Calculated properties

compound & space group & case & functional & remark & result \\
\hline
Rh grown pseudomorphically on Ta(110) & - & - & r²SCAN+rVV10 & this method missed its lab check on wetting & formation energy per atom of monolayer 1 relative to the unstrained bulk metal (negative = wetting) -0.83 eV; formation energy per atom of monolayer 2 relative to the unstrained bulk metal 0.72 eV; formation energy per atom of monolayer 3 relative to the unstrained bulk metal 0.24 eV; areal energy cost of depositing the first monolayer from the bulk metal (negative if favorable) -1.74 J m-2; average energy per atom to desorb the whole first monolayer as free atoms 6.62 eV; energy change per atom on swapping the first monolayer with the substrate's outermost layer 0.37 eV \\
gas-phase Cl⁺ formation via e⁻ + SnCl → Sn + Cl⁺ + 2e⁻ & - & - & ωB97M-V//ωB97X-D3(BJ) & not checked against measurements; an atom's spin-orbit lowering may be too small & thermodynamic threshold (T = 0 K) 16.87 eV \\
B1 MgO with 1 substitutional Be on the Mg sublattice per 16-formula-unit supercell & - & (111) film at +2% biaxial strain, space group Cm, pseudocubic axes a ≤ b ≤ c & r²SCAN+rVV10 & not checked against measurements & unit cell parameter a 4.221 Å; b-axis length 4.224 Å; c-axis lattice constant 4.224 Å; formula unit volume Vfu 18.81 Å³; largest departure of a unit-cell angle from 90° 1.2 deg \\
reaction RuO(dmpd)* → RuO* + dmpd* on Ru(0001) & - & dmpd: 2,4-dimethylpentadienyl & optB88-vdW//rev-vdW-DF2 & this method puts whole depositions too far uphill & reaction energy relative to isolated adsorbed species, without coadsorbate interactions 0.06 eV \\
RuCp2 adsorbed on Al-terminated RuAl(100) precovered with 22.3 Ru per nm² & - & in-plane cell area 1.61 nm² & optB88-vdW//rev-vdW-DF2 & the same calculation in rev-vdW-DF2 missed its lab check on clean surfaces; it may split as it lands; the search may have missed a lower arrangement of the layer; it binds differently on the clean surface & change in adsorbate binding energy from the clean surface (positive = weakened, negative = strengthened) -4.99 eV \\
dissociative electron capture by gaseous MoCl2(CO)2 to form the MoCl2(CO)⁻ anion and neutral CO & - & - & CCSD(T)//ωB97X-D3(BJ) & not checked against measurements & thermodynamic threshold (T = 0 K) -0.86 eV \\
monoclinic HfO2 & P2_1/c, #14 & H_i-Sn_Hf, charge 0, spin 1/2, about C1 symmetry, nucleus: Hf with 7 O at 2.06 to 2.23 Å, 3.95 Å from the atom with the most spin & r²SCAN on HSE06 geometries & this charge is never the stable one & spin-up minus spin-down electron count in the atom's Voronoi cell 0.008 electrons \\
InAs & - & Pt_i center & r²SCAN+rVV10 & the spin is unsure; a lower state may be missing & number of unpaired electrons (q = +1) 1; number of unpaired electrons (q = 0) 0.0; m_loc(Pt), q = +1, PAW-sphere projection 0.19 Bohr magnetons \\
H interstitial in amorphous In-Ga-Zn-O (In:Ga:Zn = 1:3:6) & - & independent structural model 6 with 154 atoms & r²SCAN + transition-state theory & a learned potential made the glass; the activation energy is too high, to judge by measurements & log D (base 10, D in cm²/s) at 100 °C with EF pinned at the CBM and trapping in the -1 charge state -13.5; log D (base 10, D in cm²/s) at 200 °C with EF pinned at the CBM and trapping in the -1 charge state -10.9; log D (base 10, D in cm²/s) at 300 °C with EF pinned at the CBM and trapping in the -1 charge state -9.3; log D (base 10, D in cm²/s) at 400 °C with EF pinned at the CBM and trapping in the -1 charge state -8.2 \\
gas-phase reaction Al(C2H5)3 → Al(C2H5)2(CH2) + CH3 & - & - & CCSD(T)//PBE0-D3(BJ) & not checked against measurements & ΔH_rxn at 298 K 336.1 kJ mol⁻¹ \\
F adatoms on the Si-terminated (011) surface of IrSi (axes b < a < c) & - & in-plane cell area 1.57 nm² & rev-vdW-DF2 & not checked against measurements; the surface itself rearranges; at best metastable in rev-vdW-DF2; may be far too high, as forms that rebuild the surface were set aside & average formation energy per adsorbate with respect to F2 gas, 12.7 adsorbates/nm² -3.46 eV \\
W & Im-3m, #229 & O–vacancy complex, exposed to O2 gas at 1 bar, equilibrium vacancy population, compound formation suppressed & r²SCAN & not checked against measurements & log10 of the equilibrium concentration of dissolved O in atoms per host atom at 100 °C -19.2; log10 of the equilibrium concentration of dissolved O in atoms per host atom at 400 °C -12.3; log10 of the equilibrium concentration of dissolved O in atoms per host atom at 800 °C -9.0 \\